{"compound": "first intermediate in the aqueous cleavage of the Si-Ge bond of SiH2(GeH3)-GeH3 (a cluster model of SiGe) by F⁻ with NH4⁺", "system": "3 further explicit waters, etchant at 1 mol/L, its parts already together, direct path with no adduct; at this point: with the bond broken and a new group on the center", "method": "B3LYP-D4/C-PCM", "Si-Ge bond distance (bond to the leaving group) [angstrom]": 3.608, "Si–F distance to the incoming group [angstrom]": 1.677, "angle between the newly formed bond and the leaving-group bond [°]": 162}
{"compound": "organosilicate glass (SiCOH) with 25% of the bridging O atoms replaced by CH2 (Si32C16O48H32 supercell)", "system": "one CO molecule, at one cell's lowest site, centred 2.8 Å from the nearest atom of the undisturbed glass, closest contact O to H 2.82 Å", "method": "r²SCAN on r²SCAN+rVV10 geometries", "remark": "not checked against measurements; the glass is a bond-switching model", "solution energy E_sol (gas-phase reference, negative = bound) [eV]": -0.08}
{"compound": "clean (0001) facet of α-phase Al2O3", "system": "reaction MoF6 → MoF5* + F* (dissociative adsorption), 1.37 nm² cell", "method": "RPBE//r²SCAN+rVV10", "remark": "not checked against measurements; the path was followed in a higher electronic state; the surface has already gained unpaired spins", "reactant adsorption energy (negative if bound) [eV]": -0.69}
{"compound": "CNH* on Al-terminated θ-CuAl2(001)", "method": "rev-vdW-DF2", "remark": "this method missed its lab check", "ΔEf (vs. CH4(g), NH3(g), H2(g)) [eV]": 1.88}
{"compound": "Ga-As bond oxidation in an aqueous medium with Br2 as the oxidizing agent (GaAs represented by a Ga(OH)2(H2O)-AsH2 cluster)", "system": "3 further explicit waters, etchant at 1 mol/L, multistep oxidation", "method": "B3LYP-D4/C-PCM", "remark": "this method missed its lab check; rough, as its top isn't a saddle; the metal has fewer neighbors than in many solids, so may react far more easily than its film; the metal may hold too few waters; ωB97M-V's barriers on metals are below measured ones", "Gibbs free energy increase at 25 °C between the two points that define the ωB97M-V barrier [kJ/mol]": 2.4}
{"compound": "a-InGaZnO4 cooled at a rate of 3 × 10¹² K/s", "system": "In atom (bonded to 4 O at 2.04 to 2.19 Å), defect-free, quenched sample 7", "method": "HSE06 on r²SCAN geometries", "remark": "such values missed their lab check, which had only other elements; a learned potential made the glass", "C_Q(¹¹⁵In) [MHz]": -332}
{"compound": "Rh", "space_group": "Fm-3m", "system": "1/2[110](001) slip", "method": "DFT-r2SCAN", "remark": "not checked against measurements", "unstable stacking-fault energy, relaxed only along the normal [mJ/m²]": 1065, "fractional slip displacement at the energy maximum, relaxed only along the plane normal": 0.5, "ideal shear strength (atoms relaxed only normal to the slip plane) [GPa]": 17.72}
{"compound": "aqueous conversion of [Ni(C6H15NO3)(H2O)2]²⁺ (octahedral, triplet, ligand bound by 3 alcohol OH and 1 amine N, protonated at coordinated alcohol O ×3) to [Ni(C6H15NO3)(H2O)4]²⁺ (octahedral, triplet, ligand bound by 1 alcohol OH and 1 amine N, protonated at alcohol O ×2 and coordinated alcohol O)", "system": "balanced by liquid water; ligand, in any protonation state: triethanolamine", "method": "PBE0-D3(BJ)/SMD//B3LYP-D4 with no outer waters", "remark": "not checked against measurements", "standard ΔG at 25 °C [kJ/mol]": 34.1}
{"compound": "AlN(10-10), with one NH2 on each top Al and one H on each top N, after replacing 2.2 NH2 per nm² by Cl", "system": "0.93 nm² cell", "method": "r²SCAN+rVV10", "energy of the highest occupied electronic state in the slab's upper half, with the vacuum level at zero [eV]": -5.94, "conduction band minimum of the slab's upper half relative to vacuum [eV]": -1.50}
{"compound": "0°-aligned WSe2 bilayer undergoing interlayer slip from AbA-BcB to AbA-CaC stacking", "system": "at +2% biaxial strain, sites lettered from the bottom, anions in capitals", "method": "r²SCAN+rVV10", "remark": "this method missed its lab check", "domain wall width w_shear (FK model) [nm]": 4.10}
{"compound": "biaxially strained (+3.0%) clean Si(001)-(2×1)", "system": "reaction BH3(g) → BH2* + H* (dissociative adsorption) at the two atoms of one dimer (bare Si and bare Si), 2.51 nm² cell", "method": "RPBE//r²SCAN+rVV10", "remark": "r2SCAN+rVV10 missed its lab check on barriers", "Ea from the adsorbed state [eV]": 0.07, "relative energy of the transition state (zero = separated reactants) [eV]": -1.66, "reverse activation energy [eV]": 0.03}
{"compound": "tetragonal PbTiO3", "space_group": "P4mm", "system": "H on O's site, on the 1b site with 1 Ti neighbours at a mean 1.76 Å, with the pure elements as reservoirs", "method": "rev-vdW-DF2 with HSE06 band edges", "remark": "not checked against measurements", "formation energy ΔEf with the Fermi level at the center of the bandgap [eV]": 3.82, "equilibrium charge state for a mid-gap Fermi level [e]": 1}
{"compound": "H-transfer step from adsorbed AlH2Cl to the Ir(111) surface, AlH2Cl* → AlHCl* + H*", "method": "optB88-vdW//rev-vdW-DF2", "remark": "this method puts whole depositions too far uphill; a bond is so stretched that an adsorbate may be little more than its pieces", "energy change of the surface reaction, each species adsorbed on its own [eV]": 0.04}
{"compound": "[Pt(OH)4(H2O)2] (solvent: water)", "system": "octahedral, singlet", "method": "B3LYP-D4/C-PCM with no outer waters", "bond length r(O-H) at the H bearing the most positive charge [angstrom]": 0.976, "ZPE [kJ/mol]": 275.7, "coordination number of Pt": 6}
{"compound": "a 4-atom Ir cluster on Cu(100)", "system": "lowest form found, unreacted with the surface", "method": "r²SCAN+rVV10", "remark": "this method missed its lab check; a larger cell may hold a lower, longer shape; rests on an intact structure that is metastable against reacting with the surface", "adatom detachment energy (one atom, final state an isolated adatom) [eV]": 1.49}
{"compound": "electron-impact ion-pair formation from gas-phase Ir(N2) giving N2⁺ + Ir⁻", "method": "CCSD(T)//ωB97X-D3(BJ)", "remark": "not checked against measurements", "reaction threshold energy from thermochemistry at 0 K [eV]": 14.81}
{"compound": "amorphous In-Ga-Zn oxide (In:Ga:Zn = 1:1:2)", "system": "O atom (of a hydroxyl; neighbours Ga at 1.97 Å (which has 5 O), Zn at 2.10 Å (4 O), Zn at 2.21 Å (4 O); H at 0.971 Å; 0.97 Å from the defect) at interstitial H (charge +1; as a hydroxyl; nearest metals Ga at 2.3 Å, Zn at 2.4 Å, Zn at 2.5 Å, Zn at 2.6 Å and In at 3.1 Å)", "method": "r²SCAN with a full core hole", "remark": "such values missed their lab check; a learned potential made the glass", "O K-edge absorption onset shift relative to the same atom without the defect [eV]": 1.46, "ΔE_centroid (O K-edge XAS, relative to the same atom without the defect) [eV]": 0.44}
{"compound": "amorphous HfO2 with 6.7 OH per nm²", "system": "reaction C4H9S* → C4H8 + S* + H* at a full inhibitor layer of butanethiol (bound by BuSH + OH* → C4H9S* + H2O; 3.3 per nm²), 1.19 nm² cell", "method": "transition-state theory on rev-vdW-DF2//r²SCAN+rVV10", "remark": "r2SCAN+rVV10 missed its lab check on layers' densities and losses; one patch of a glass that a learned potential made; with estimated vibrations", "common logarithm of the net per-site reaction rate in s⁻¹ at 150 °C, competition from other reactions ignored": -9.6, "common logarithm of the net per-site reaction rate in s⁻¹ at 250 °C, competition from other reactions ignored": -5.4, "common logarithm of the net per-site reaction rate in s⁻¹ at 350 °C, competition from other reactions ignored": -2.5, "common logarithm of the net per-site reaction rate in s⁻¹ at 450 °C, competition from other reactions ignored": -0.4}
{"compound": "GaAs (F-43m) with Be on 6.25% of the Ga sites (1.4×10²¹ cm⁻³)", "system": "periodic array of neutral dopants, at the undoped r2SCAN lattice, no spin-orbit coupling", "method": "DFT-r2SCAN", "remark": "the same calculation in HSE06 missed its lab check", "theoretical hole-induced band gap change in the pristine host (jellium model, equal carrier density) [eV]": 0.012, "absorption-edge blueshift for the pristine host with as many holes and a uniform compensating background [eV]": 0.650, "optical effective mass m*_opt of the dopant-free host with as many holes and a uniform neutralizing background [m_e]": 0.439, "bare plasma energy of the undoped host with the same number of holes in jellium [eV]": 2.08}
{"compound": "w-GaN:Sc with Sc at 41.7% of cation sites, filling adjacent (0001) cation layers successively", "system": "stress-free, Ga28Sc20N48 cell, uniform polarization reversal through the layered hexagonal structure", "method": "r²SCAN+rVV10", "remark": "this method missed its lab check; real films switch at far lower fields", "intrinsic Ec from the steepest slope of the path (forward) [MV/cm]": 21.0, "theoretical intrinsic coercivity from the steepest slope of the polarization-reversal path, backward [MV/cm]": 18.1}
{"compound": "a Si vacancy near the interface of SiO2 on Si(110)", "system": "4.7 Å into the Si from interface 1, at a site bonded to 4 Si", "method": "TASK", "remark": "one site in one model; shallow levels aren't counted", "stable charge state at the Si VBM [e]": 0.00, "equilibrium charge state at EF = EC in Si [e]": -2}
{"compound": "wurtzite AlN with Mg on 4.17% of the cation sites and O on 4.17% of the anion sites", "system": "stress-free, one quasi-random Al46Mg2N46O2 cell", "method": "DFT-PBEsol", "remark": "the same calculation in r2SCAN+rVV10 missed its lab check", "basal-plane high-frequency permittivity ε∞,11, 3 ∥ c": 4.49, "electronic dielectric constant along [0001]": 4.71}
{"compound": "cubic diamond (C)", "system": "C self-interstitial complexed with a substitutional As atom (C_i–As_C), charge -1, atom: C with 3 C at 1.33 to 1.38 Å, part of the defect", "method": "HSE06 ΔSCF on r²SCAN geometries", "remark": "such values missed their lab check", "C 1s core-level binding energy shift from the defect-free crystal [eV]": -6.58}
{"compound": "HfZrO4", "space_group": "Pc", "system": "W on the Hf site (W_Hf), an ordered alloy, in its lowest form at each charge", "method": "DFT-HSE06", "remark": "the supercell may bias an open shell's anisotropy; not checked against measurements", "shift of the defect formation energy on -1.5% hydrostatic volume change, q = +1, Fermi level pinned at the valence band maximum [meV]": -96, "shift of the defect formation energy on +1.5% hydrostatic volume change, q = +1, Fermi level pinned at the valence band maximum [meV]": 83, "E_form(ε_biax = -2%) − E_form(ε_biax = 0), (001) plane, q = +1, EF = EV [meV]": -184, "strain-induced shift in formation energy for charge state q = +1 with EF at the valence band maximum, uniaxial stress along [100], ε = -1% [meV]": -4, "strain-induced shift in formation energy for charge state q = +1 with EF at the valence band maximum, uniaxial stress along [100], ε = +1% [meV]": -1}